First-principles data

| formula | case | theory | remark | result |
|---|---|---|---|---|
| low-density a-InGaZnO4 model with ρ = 4.75 g·cm⁻³ | O atom (bonded to 2 In, 1 Ga and 1 Zn at 2.08 to 2.12 Å), defect-free, melt-quenched sample 6 | LAK on r2SCAN geometries | such values missed their lab check; a learned potential made the glass | ¹⁷O quadrupole coupling constant (C_Q) 2.54 MHz |
| indium zinc oxide (amorphous, 5 In per 1 Zn) | O atom (bonded to 2 In and 1 Zn; to 3 In and 1 Zn without the defect; 1.77 Å from the defect) at an O vacancy (charge +2; the missing O was bonded to 2 In and 1 Zn; nearest metals In at 1.9 Å, Zn at 2.0 Å, In at 2.2 Å, In at 3.0 Å and In at 3.2 Å) | r2SCAN | such values missed their lab check; a learned potential made the glass; the structure isn't a minimum in HSE06 | ¹⁷O quadrupole coupling constant (C_Q) -4.35 MHz; electric field gradient asymmetry parameter 0.86 |
| amorphous In-Ga-Zn oxide (In:Ga:Zn = 2:1:2) | O atom (bonded to 3 In and 1 Zn at 1.93 to 2.34 Å), defect-free, quenched sample 4 | r2SCAN | such values missed their lab check; a learned potential made the glass | ¹⁷O quadrupole coupling constant (C_Q) -1.33 MHz; electric field gradient asymmetry parameter 0.17 |